Simulation summary

| compound | symmetry | functional | remark | calculated band-gap energy [eV] |
|---|---|---|---|---|
| Na2Li3B5O10 | P21/c | DFT-r2SCAN | - | 6.0 |
| CsK4 | I4/mmm | DFT-r2SCAN | - | 0.0 |
| TaCl4 | C2/m | DFT-HSE06 | - | 2.1 |
| ZnHfO2F2 | P2/c | G0W0 with spin-orbit coupling | - | 6.7 |
| Ba4Lu2Hf4O15 | P21 | DFT-HSE06 | - | 5.1 |
| Zr3I5Cl | P2_1/m | DFT-HSE06 | - | 0.4 |
| Li3(CN2)(N3) | Cm | DFT-HSE06 | - | 4.9 |
| CuB4S2 | F23 | r2SCANh | - | 2.5 |
| Y2Cu6Be11 | R-3m | DFT-PBE | - | 0.0 |
| KNa2VO4 | Ama2 | DFT-HSE06 | - | 5.5 |
| BaPt3Au2 | P6/mmm | DFT-r2SCAN | - | 0.0 |
| CsLi(ClO4)2 | C2 | DFT-HSE06 | - | 7.8 |
| ThHfN3 | Pbam | DFT-HSE06 | - | 1.7 |
| TiSnS3 | Pnma | DFT-HSE06 | - | 0.9 |
| BaCaSn | P4/nmm | DFT-HSE06 | - | 0.6 |
| LiMoO2 | Fd-3m | r2SCAN+U+rVV10 | - | 3.1 |
| Sr2HfSnN4 | R-3m | DFT-HSE06 | - | 1.9 |
| LiCrO3 | Pnma | r2SCAN+U | - | 0.0 |
| BaNdTi2O6 | P4/mmm | DFT-PBE | 4f levels left out | 0.0 |
| Lu3SeI7 | P3m1 | DFT-HSE06 | - | 3.4 |
| Fe2Co6H | I4/mmm | DFT-r2SCAN | - | 0.0 |
| MgBeSiC2 | P3m1 | DFT-HSE06 | - | 2.2 |
| Sr2WO4F2 | P-1 | DFT-r2SCAN | - | 5.4 |
| NaLi3TiSe4 | P-43m | HSEsol | - | 3.2 |